DFT results

Crystal; System; Method; Remark; Result
hydrogenated a-SiCN containing 21 atom % H (Si46N32C26H28 supercell); reaction Si-H + HBr → Si-Br + H2 of one molecule with one Si-H bond, at one 1.49 Å bond picked as typical, with the attacked Si bonded to 1 H, 1 N and 2 C, and the leaving H to 1 Si, before the molecule comes; r2SCAN+rVV10; the glass is a bond-switching model; "net Bader charge of the silicon atom under attack 2.80 e; q_Bader(leaving H) -0.67 e"
amorphous SiOCN with 11 at.% H (Si40O40N18C10H14 model); reaction Si-N + CH3OH → Si-OCH3 + H-N of one molecule with one Si-N bond, at one 1.74 Å bond picked for a low transition state, with the attacked Si bonded to 1 O and 3 N, and the leaving N to 3 Si at angles of 110° and 115° to the bond, before the molecule comes; r2SCAN+rVV10; the glass is a bond-switching model; "net Bader charge of the silicon atom under attack 3.14 e; q_Bader(leaving N) -2.31 e"
organosilicate glass (SiCOH) with 25% of the bridging O atoms replaced by CH2 (Si32C16O48H32 supercell); reaction Si-C + H2S → Si-SH + H-C of one molecule with one Si-C bond, once the molecule has reacted with one 1.84 Å bond taken as typical, where the attacked silicon was bonded to 3 O and 1 C and the departing carbon to 2 H and 2 Si, making angles of 110°, 110° and 110° with the bond; r2SCAN+rVV10; the glass is a bond-switching model; "net Bader charge of the silicon atom under attack 3.12 e; q_Bader(leaving C) -0.73 e; net Bader charge on the reacting molecule's S -0.65 e; partial charge (Bader) on the transferred H 0.03 e"
hydrogenated amorphous silicon carbide (a-SiC:H, 42 at.% H, Si40C44H60 cell); reaction Si-CH3 + HBr → Si-Br + CH4 of one molecule with one Si-CH3 bond, at one 1.88 Å bond picked for a low transition state, with the attacked Si bonded to 4 C, and the leaving C to 3 H and 1 Si at angles of 106°, 108° and 120° to the bond, with the molecule beside it, before it reacts; r2SCAN+rVV10; the glass is a bond-switching model; "net Bader charge of the silicon atom under attack 2.78 e; q_Bader(leaving C) -0.72 e; net Bader charge on the reacting molecule's Br -0.16 e; partial charge (Bader) on the transferred H 0.16 e"
amorphous silicon nitride with excess silicon and 13 at.% incorporated H (SiN:H, simulated as Si52N56H16); reaction Si-H + H2 → Si-H + H2 of one molecule with one Si-H bond, at one 1.46 Å bond picked as typical, with the attacked Si bonded to 1 H, 2 N and 1 Si, and the leaving H to 1 Si, in the product; r2SCAN+rVV10; the glass is a bond-switching model; "net Bader charge of the silicon atom under attack 2.31 e; partial charge (Bader) on the attacking H of the molecule -0.67 e"
amorphous MgSiO3 network; reaction Si-O + H2 → Si-H + H-O of one molecule with one Si-O bond, at one Si–O bond, 1.65 Å long, picked to give a low transition state, the attacked Si bound to 4 O and the leaving O bound to 1 Si and 2 Mg at 93° and 113° to the bond, once reacted; r2SCAN+rVV10; "a learned potential made the glass; other bonds change too"; "net Bader charge of the silicon atom under attack 3.11 e; q_Bader(leaving O) -1.42 e; partial charge (Bader) on the attacking H of the molecule -0.72 e; partial charge (Bader) on the transferred H 0.60 e"
amorphous SiO_x network with stoichiometry x = 1.75 (represented by Si40O70); reaction Si-O + H2 → Si-H + H-O of one molecule with one Si-O bond, at one 1.65 Å bond picked for a low transition state, with the attacked Si bonded to 3 O and 1 Si, and the leaving O to 2 Si at an angle of 135° to the bond, with the molecule beside it, before it reacts; r2SCAN+rVV10; the glass is a bond-switching model; "net Bader charge of the silicon atom under attack 2.43 e; q_Bader(leaving O) -1.64 e; partial charge (Bader) on the attacking H of the molecule -0.01 e; partial charge (Bader) on the transferred H 0.01 e"
normal-density SiO2 continuous random network generated by bond switching; reaction Si-O + H2 → Si-H + H-O of one molecule with one Si-O bond, pre-reaction complex at a representative 1.61 Å Si–O bond, attacked Si coordinated by 4 O, leaving O by 2 Si at 146° to that bond; r2SCAN+rVV10; the glass is a bond-switching model; "net Bader charge of the silicon atom under attack 3.27 e; q_Bader(leaving O) -1.64 e; partial charge (Bader) on the attacking H of the molecule 0.01 e; partial charge (Bader) on the transferred H 0.00 e"
amorphous SiO2 with one OH group to six Si (modelled as Si36O75H6); reaction Si-OH + H2S → Si-SH + H2O of one molecule with one Si-OH bond, at one 1.61 Å bond picked as typical, with the attacked Si bonded to 4 O, and the leaving O to 1 H and 1 Si at an angle of 117° to the bond, at the transition state; r2SCAN+rVV10; "the glass is a bond-switching model; the highest of 2 saddles; a higher saddle may lie on the way"; "net Bader charge of the silicon atom under attack 3.12 e; q_Bader(leaving O) -1.29 e; net Bader charge on the reacting molecule's S -0.55 e; partial charge (Bader) on the transferred H 0.62 e"
hydrogenated amorphous silicon, with 10% H (modelled as H12Si108); reaction Si-Si + HCl → Si-Cl + H-Si of one molecule with one Si-Si bond, at one 2.29 Å bond picked as typical, with the attacked Si bonded to 1 H and 3 Si, and the leaving Si to 4 Si at angles of 103°, 113° and 123° to the bond, with the molecule beside it, before it reacts; r2SCAN+rVV10; a learned potential made the glass; "net Bader charge of the silicon atom under attack 0.36 e; q_Bader(leaving Si) -0.14 e; net Bader charge on the reacting molecule's Cl -0.36 e; partial charge (Bader) on the transferred H 0.28 e"
amorphous HfSiO4 network; reaction Si-O + H2S → Si-SH + H-O of one molecule with one Si-O bond, at one 1.61 Å bond picked for a low transition state and for a low product, with the attacked Si bonded to 4 O, and the leaving O to 1 Si and 1 Hf at an angle of 137° to the bond, with the molecule beside it, before it reacts; r2SCAN+rVV10; "a learned potential made the glass; other bonds change too"; "net Bader charge of the silicon atom under attack 3.24 e; q_Bader(leaving O) -1.48 e; net Bader charge on the reacting molecule's S -0.06 e; partial charge (Bader) on the transferred H 0.05 e"
organosilicate glass (SiCOH) with one methyl group to three Si (modelled as Si30C10O55H30); reaction Si-CH3 + H2S → Si-SH + CH4 of one molecule with one Si-CH3 bond, at one 1.84 Å bond picked as typical, with the attacked Si bonded to 3 O and 1 C, and the leaving C to 3 H and 1 Si at angles of 107°, 113° and 114° to the bond, in the product; r2SCAN+rVV10; the glass is a bond-switching model; "net Bader charge of the silicon atom under attack 3.13 e; net Bader charge on the reacting molecule's S -0.67 e"
low-k organosilicate glass (SiCOH) with a 1:1 CH3:Si ratio (Si22C22O33H66 supercell); reaction Si-CH3 + HBr → Si-Br + CH4 of one molecule with one Si-CH3 bond, at one 1.84 Å bond picked as typical, with the attacked Si bonded to O at 1.63, O at 1.63, O at 1.63 and C at 1.84 Å, and the leaving C to 3 H and 1 Si at angles of 111°, 111° and 111° to the bond, in the product; r2SCAN+rVV10; the glass is a bond-switching model; "net Bader charge of the silicon atom under attack 3.16 e; net Bader charge on the reacting molecule's Br -0.71 e"